DFT results

orthorhombic Fe<sub>2</sub>Pd<sub>6</sub>Au (Fmmm) by DFT-PBEsol => D(E) averaged from about 0.2 eV below to about 0.2 eV above E<sub>F</sub> 0.790 states/eV per atom, near-E<sub>F</sub> spin polarization -54.65 %, G<sub>VRH</sub> 67.46 GPa, VRH-averaged elastic modulus E 181.4 GPa, maximum site-projected spin moment 3.174 Bohr magnetons, Hill-averaged Poisson ratio 0.345
(0 1 0) monoclinic Y<sub>6</sub>Bi<sub>5</sub>Te surface (C2/m), d<sub>slab</sub> = 6.6 Å by DFT-r2SCAN => D(E) averaged from about 0.2 eV below to about 0.2 eV above E<sub>F</sub> 0.494 states/eV per atom
(1 1 0) orthorhombic HfTa<sub>3</sub>Si<sub>2</sub> surface (Fmm2), d<sub>slab</sub> = 4.4 Å by DFT-PBEsol => D(E) averaged from about 0.2 eV below to about 0.2 eV above E<sub>F</sub> 0.791 states/eV per atom
HfNi2B2 (I4/mmm), (100) surface, 10.2 Å film by vdW-DF3-opt1 => D(E) averaged from about 0.2 eV below to about 0.2 eV above E<sub>F</sub> 0.754 states/eV per atom
(10-10) trigonal Mg<sub>2</sub>Y<sub>3</sub>In surface (P-3m1), d<sub>slab</sub> = 9.1 Å by SOGGA => D(E) averaged from about 0.2 eV below to about 0.2 eV above E<sub>F</sub> 1.190 states/eV per atom
BaPt2Sb2 (C2/m), (110) surface, 19.1 Å film by DFT-PBEsol => D(E) averaged from about 0.2 eV below to about 0.2 eV above E<sub>F</sub> 0.512 states/eV per atom
Hf<sub>2</sub>Au<sub>3</sub>Cu, film with its surfaces parallel to the (110) planes, about 7 Å thick, with silver in place of the outermost gold by WC => D(E) averaged from about 0.2 eV below to about 0.2 eV above E<sub>F</sub> 0.733 states/eV per atom
Ti7Rh (Immm) by DFT-PBEsol => D(E) averaged from about 0.2 eV below to about 0.2 eV above E<sub>F</sub> 1.400 states/eV per atom, G<sub>VRH</sub> 45.33 GPa, VRH-averaged elastic modulus E 121.9 GPa, Hill-averaged Poisson ratio 0.345, polycrystalline longitudinal sound velocity 5.803 km/s, transverse elastic wave velocity in the polycrystal 2.823 km/s